## first intermediate on the reaction profile for Ga-P bond breaking in water with HF as the etchant (GaP represented by the Ga(OH)2(H2O)-PH2 cluster), 3 further explicit waters, etchant at 1 mol/L, a path on which the metal first binds the new group; at this point: with the bond whole and a new group other than water on the metal
B3LYP-D4/C-PCM results
Ga–P(leaving group) distance: 2.327 angstrom
gallium–fluorine distance in the new bond: 1.840 angstrom
entering group–reaction centre–leaving group bond angle: 116 deg

## bilayer of H-MoSTe (Te-Mo-S from the bottom) on MoSe2 with its upper layer shifted 5/6 of the cell's long diagonal from AbA AcA stacking, sites lettered from the bottom, anions in capitals, strained to a common lattice, AbA BaB is at 1/3
r²SCAN+rVV10 results
remark: not checked against measurements
stacking energy relative to AbA BaB: 54.91 meV per unit cell
interlayer spacing d (between the facing atomic planes): 3.821 angstrom
potential step ΔV (upper minus lower vacuum): -1418.3 mV

## intermediate of the gas-phase oxidative addition Rh(acac) + H2 → RhH2(acac), triplet, with both the old and the new bonds; acac: acetylacetonate
ωB97X-D3(BJ) results
interatomic distance for the H–H bond that undergoes cleavage: 0.87 angstrom
bond order (Mayer) of the cleaving H–H bond: 0.61
Rh–H bond length (shorter bond formed by the reaction): 1.71 angstrom
MBO of the shorter Rh–H bond formed by the reaction: 0.39
Rh···H separation for the longer bond made in the reaction: 1.72 angstrom
MBO of the longer Rh–H bond formed by the reaction: 0.41

## gas-phase dissociative ionization e⁻ + SiMe2(NH2) → SiMe(NH2)⁺ + CH3 + 2 e⁻
ωB97M-V//ωB97X-D3(BJ) results
remark: not checked against measurements
thermochemical threshold at 0 K: 9.90 eV

## cubic C [Fd-3m], biaxial tension, εxx = εyy, σzz = 0, z ⊥ (110)
RPBE results
average biaxial true stress at 0.8% equibiaxial strain: 9.12 GPa
average biaxial true stress at 2% equibiaxial strain: 21.6 GPa
average biaxial true stress at 4% equibiaxial strain: 39.6 GPa
average biaxial true stress at 6% equibiaxial strain: 54.2 GPa
average biaxial true stress at 8% equibiaxial strain: 65.7 GPa
average biaxial true stress at 10% equibiaxial strain: 74.4 GPa

## hexagonal Ga1 Sn3 Zr5 [P63/mcm], r2SCAN-relaxed structure
HSE06 + Boltzmann transport with a constant relaxation time results
remark: the same calculation in r2SCAN missed its lab check on Hall coefficients for a constant mean free path; the mean Hall coefficient's sign depends on the scattering that is assumed; may not be converged; so anisotropic that a polycrystal's value can lie far from the mean
ordinary RH (B ∥ a, B → 0, 295 K): -0.052 ×10⁻¹⁰ m³/C
low-field ordinary RH (295 K, H ∥ c): -0.714 ×10⁻¹⁰ m³/C
directionally averaged low-field Hall coefficient R0 at T = 295 K: -0.273 ×10⁻¹⁰ m³/C

## tetragonal Al1 Ti1 [P4/mmm], O_i, in 1 bar H2O + 1 bar H2, provided no compound precipitates
r²SCAN+rVV10 on rescaled r²SCAN geometries results
remark: not checked against measurements; run without spin, though r2SCAN would give the crystal moments; beyond the dilute limit, so only a formal value
log10 of the equilibrium concentration of dissolved O in atoms per host atom at 100 °C: 17.7
log10 of the equilibrium concentration of dissolved O in atoms per host atom at 400 °C: 8.9
log10 of the equilibrium concentration of dissolved O in atoms per host atom at 800 °C: 4.9

## freestanding (110)-oriented tetragonal HfO2 (P42/nmc) thin film with a thickness of 4 cation layers, hkl relative to a 3.6 Å × 3.6 Å × 5.2 Å cell, unpassivated, symmetry enforced
LDA on r²SCAN+rVV10 geometries results
remark: not checked against measurements; keeps its phase only while its symmetry is held
surface formation energy (mean of both faces): 2.47 J m⁻²
ΔE vs. bulk monoclinic (P21/c): 1116.3 meV per cation
absolute difference in E_vac between the top and bottom surfaces: 0.00 eV

## SiBr2I2 adsorbed on Si-terminated TiSi(210) (axes b < c < a)
detailed balance with unit sticking on r²SCAN+rVV10//rev-vdW-DF2 results
remark: the same calculation in rev-vdW-DF2 missed its lab check on binding energies; an adsorbate has partly split; some starts fell apart, so it may be short-lived
base-10 logarithm of the desorption rate constant in s⁻¹ at 200 °C: -4.0
base-10 logarithm of the desorption rate constant in s⁻¹ at 300 °C: -0.4
base-10 logarithm of the desorption rate constant in s⁻¹ at 400 °C: 2.1

## InGaZnO4 (amorphous, low density, 5.53 g/cm³), In atom (bonded to 5 O; 3.73 Å from the defect) at an O vacancy holding one H (charge -1; as H on metal; the missing O was bonded to 1 In, 1 Ga and 1 Zn; nearest metals Ga at 1.8 Å, Zn at 1.9 Å, In at 2.6 Å, Ga at 2.8 Å and Ga at 3.4 Å)
HSE06 on r²SCAN geometries results
remark: such values missed their lab check, which had only other elements; a learned potential made the glass; metals trap two of the electrons, and in HSE06 such forms are almost never as stable as charge +1
¹¹⁵In quadrupole coupling C_Q (eQV_zz/h): 183 MHz

## isolated Y atom on substrate-free 1H-WS2 single layer with two side-by-side through-thickness S divacancies, landing site, 77 atoms in the sheet supercell
r²SCAN+rVV10 results
HOMO energy relative to the vacuum level on the atom's side: -4.66 eV
lowest unoccupied molecular orbital (LUMO) energy with respect to the vacuum on the atom's side of the sheet: -4.25 eV

## rhombohedral Al5 Mo1 [R-3c], 0.2 atomic percent excess molybdenum
r²SCAN + transition-state theory with r²SCAN vibrations results
remark: this method missed its lab check on diffusion in compounds; a lower path may exist
activation energy for net-transport (non-tracer) diffusion of Mo along the c axis at 300 °C: 2.69 eV
log₁₀ of the c-axis Mo diffusivity for net mass transport (not the tracer diffusivity) in cm²/s at 100 °C: -39.8
log₁₀ of the c-axis Mo diffusivity for net mass transport (not the tracer diffusivity) in cm²/s at 300 °C: -27.1
log₁₀ of the c-axis Mo diffusivity for net mass transport (not the tracer diffusivity) in cm²/s at 400 °C: -23.5
Arrhenius pre-exponential term for net Mo transport diffusivity along [001], not tracer diffusivity: 0.0004 cm²/s
ΔV* for Mo diffusion ∥ c (net transport, not tracer): 0.71 atomic volumes

## H2O2* → 2 OH* on CH3C-precovered Rh(111) (6.0 CH3C/nm²), slab area 1.01 × 10⁻¹⁴ cm² per cell
harmonic transition-state theory on r²SCAN+rVV10//rev-vdW-DF2 results
remark: the same calculation in rev-vdW-DF2 missed its lab check on clean surfaces' barriers; any barrier to entering the layer is left out; the slab's lower magnetic state isn't used
log10 of the reactive sticking coefficient at 300 °C, neglecting site blocking by the layer: 0.0

## gaseous [LaPh3]2
PBE0-D3(BJ) results
μ: 1.52 D
HOMO energy, E_HOMO: -6.11 eV
theoretical frontier orbital energy gap: 4.30 eV
zero point energy: 1410.0 kJ mol⁻¹
entropy at 298 K and standard pressure: 945 J/(mol K)
strongest IR band position (harmonic): 720 1/cm

## cubic B1 N1 [F-43m], F_N
DFT (r2SCAN) results
net atomic charge of F from Bader analysis, defect charge state +2: -0.82 e
net atomic charge of F from Bader analysis, defect charge state +1: -0.84 e
net atomic charge of F from Bader analysis, defect charge state 0: -0.86 e

## gas-phase reaction Al(N(CH3)2)3 → Al(N(CH3)2)2 + N(CH3)2
ωB97M(2)//PBE0-D3(BJ) results
remark: not checked against measurements
heat of reaction, ΔH, at 298 K: 390.3 kJ mol⁻¹

## HfO2 (amorphous) on MoS2 (monolayer), O atom (bonded to 2 Hf at 1.94 to 1.99 Å with an angle of 110°; 0.0 Å from the defect's centre; 1.2 Å into the amorphous HfO2 from the interface) at an O dangling bond (backed by two Hf) (charge -1; 1.2 Å into the amorphous HfO2 from the interface) in a stack
r²SCAN ΔSCF on HSE06+D3(BJ) geometries results
remark: atoms' shifts narrowly missed their lab check; one small model of the interface
O 1s core-level shift relative to the same atom in the defect-free structure: -2.49 eV

## dissociative electron ionisation of an isolated PHBr molecule giving neutral PH, Br⁺ and 2 outgoing electrons
PBE0-D3(BJ)//ωB97X-D3(BJ) results
remark: not checked against measurements
thermochemical threshold at 0 K: 14.57 eV

## Mo at the Σ7 (21-30)[0001] symmetric tilt grain boundary in hcp Ru, substituting for Ru, 1.64 solute atoms per nm²
DFT (r2SCAN) results
minimum Mo–Ru separation: 2.64 angstrom
Bader partial charge on the Mo solute: 0.82 e
Δδn (normal expansion, relative to clean GB): 0.01 angstrom

## amorphous In-Ga-Zn oxide (In:Ga:Zn = 3:1:1), 14 Zn atoms, defect-free, quenched sample 4
DFT (r2SCAN) results
remark: not checked against measurements; a learned potential made the glass
initial-state Zn 1s core-electron binding energy (CEBE) relative to the mean of all Zn atoms, averaged across the 10 with bonds to 4 O: 0.04 eV
initial-state Zn 1s core-electron binding energy (CEBE) relative to the mean of all Zn atoms, averaged across the 4 with bonds to 5 O: -0.10 eV

## the reaction N2* → 2 N* on Mo(110) precovered with 5.3 CN per nm², 1.12 nm² cell
harmonic transition-state theory on r²SCAN+rVV10//rev-vdW-DF2 results
remark: the same calculation in rev-vdW-DF2 missed its lab check on clean surfaces' barriers; the layer rearranges into a higher form than its reference, and a lower one may exist
base-10 logarithm of the forward reaction rate constant in s⁻¹ at 200 °C: 3.8
base-10 logarithm of the forward reaction rate constant in s⁻¹ at 300 °C: 5.4
base-10 logarithm of the forward reaction rate constant in s⁻¹ at 400 °C: 6.5
log10 of the site-normalized backward rate constant in s⁻¹ at unit coverages, 300 °C: -12.5

## freestanding (100)-oriented tetragonal ZrO2 (P42/nmc) thin film with a thickness of 8 cation layers, indexed in a 3.6 × 3.6 × 5.2 Å basis, double-sided NH3 adsorption, 3 per side per 37 Å² cell
r²SCAN+rVV10 results
remark: not checked against measurements
surface excess stress parallel to the cell edge of length 5.20 Å (positive values indicate tension): -0.74 N/m
surface stress in the in-plane direction orthogonal to the 5.20 Å edge of the surface cell (positive values tensile): 3.34 N/m
magnitude of the surface shear stress along the 5.20 Å cell edge: 0.15 N/m

## gas-phase reaction [AlMe2(OAc)]2 → 2 AlMe2(OAc)
ωB97M(2)//PBE0-D3(BJ) results
remark: not checked against measurements
Δ_dissH(298 K): 111.8 kJ mol⁻¹

## B substituting for Si at the (011) twin boundary in C54 TiSi2, one solute atom per 1.13 nm², with a the shortest axis and c the longest
DFT-PBEsol results
remark: not checked against measurements
solute segregation energy to the energetically preferred site from a substitutional site in bulk TiSi2 (negative if bound): -0.54 eV

## monoclinic Al7 Ga1 N8 [Cm], Ge_Al, ordered alloy, Wyckoff position 4b, coordinated by 4 N at an average distance of 1.89 Å
DFT (r2SCAN) results
remark: this charge state isn't settled
shortest Ge–N bond length, q = 0: 1.97 angstrom
Ge off-site displacement, q = 0: 0.17 angstrom
shortest Ge–N bond length, q = -1: 2.00 angstrom
Ge off-site displacement, q = -1: 0.03 angstrom

## amorphous phase of In-Ga-Zn-O with 5:1:3 cation stoichiometry, O atom (bonded to 3 In and 1 Zn at 1.93 to 2.22 Å), quenched structure 2, no defects
LAK on r²SCAN geometries results
remark: such values missed their lab check; a learned potential made the glass
nuclear quadrupole coupling constant C_Q of ¹⁷O: 1.16 MHz

## zinc-blende AlP [F-43m], Ru on Al's site, with the pure elements as reservoirs
r²SCAN with HSE06 band edges results
remark: not checked against measurements
midgap formation energy: 2.58 eV
favored charge state for the Fermi level at the gap center: 1 e

## CHC on the Co/Si-terminated CoSi(100) surface at an initial Si adatom coverage of 13.7 nm⁻², slab area 1.17 × 10⁻¹⁴ cm² per cell
RPBE//rev-vdW-DF2 results
remark: the same calculation in rev-vdW-DF2 missed its lab check on clean surfaces
E_f (vs. CH4(g), H2(g)): 3.73 eV
weakening of adsorption relative to the clean surface (positive if weaker): -0.04 eV

## amorphous oxide of Ga and Zn in the atomic ratio 1:2, Zn atom (neighbours O at 1.92, 2.05, 2.10 and 2.12 Å; nearest metal Ga at 2.76 Å; 2.42 Å from the defect) at an O vacancy (charge +2; the missing O was bonded to 2 Ga and 2 Zn; nearest metals Ga at 2.1 Å, Zn at 2.4 Å, Zn at 2.8 Å, Ga at 3.0 Å and Zn at 3.4 Å)
DFT (r2SCAN) results
remark: not checked against measurements; a learned potential made the glass; includes a lasting rearrangement of the glass; without the cell's charged background, about 0.2 eV higher per unit of positive charge; with the core hole its sign may differ
initial-state contribution to the Zn 1s binding energy shift from the average over Zn atoms in the defect-free film: 0.55 eV
initial-state chemical shift of the Zn 1s XPS binding energy from the same atom's defect-free value: 0.60 eV

## zinc-blende InP [F-43m], Va_P, charge +2, spin 1/2, about C3v symmetry, nucleus: In with 4 P at 2.55 to 2.59 Å, 3.99 Å from the atom with the most spin, mean of 3 alike
hybrid DFT (HSE06) results
remark: this charge is never the stable one; the isotropic part lacks core polarization
indium-115 isotropic HFC constant: 18.1 MHz
axial hyperfine parameter b for indium-115 (with A∥ = a + 2b): 2.01 MHz

## the reaction AlCl4* → AlCl3* + Cl* on Al-terminated θ-CuAl2(001)
harmonic transition-state theory on r²SCAN+rVV10//rev-vdW-DF2 results
remark: the same calculation in rev-vdW-DF2 missed its lab check on barriers
base-10 logarithm of the forward reaction rate constant in s⁻¹ at 200 °C: 11.5
base-10 logarithm of the forward reaction rate constant in s⁻¹ at 300 °C: 11.8
base-10 logarithm of the forward reaction rate constant in s⁻¹ at 400 °C: 11.9
log10 of the site-normalized backward rate constant in s⁻¹ at unit coverages, 300 °C: 11.9

## monoclinic Hf1 O4 Zr1 [Pc], Va_O-H_i associate, polar orthorhombic phase, Hf and Zr in alternate (001) planes, charge -2, spin 1/2, on the O site with 1 Hf and 2 Zr at a mean 2.11 Å, about C1 symmetry, nucleus: Hf with 1 H at 2.02 Å and 6 O at 2.03 to 2.19 Å, 3.7 Å from the atom with the most spin
DD-PBE0 on HSE06 geometries results
remark: hardly checked against measurements for such a metal; the isotropic part lacks core polarization
¹⁷⁷Hf Fermi contact hyperfine interaction: 15.9 MHz
dipolar ¹⁷⁷Hf hyperfine coupling constant T (A∥ = a_iso + 2T): 1.48 MHz